formula; space group; system; method; remark; defect formation energy [eV]
ordered Mg₀.₄Cd₀.₄Zn₀.₂Te; I4̄m2, tetragonal; neutral Te vacancy (VTe) (next to 4 Cd), 50-atom simulation cell, with respect to the elemental phases; HSE06; doubtful: it includes the strain energy of another functional's geometry; 2.87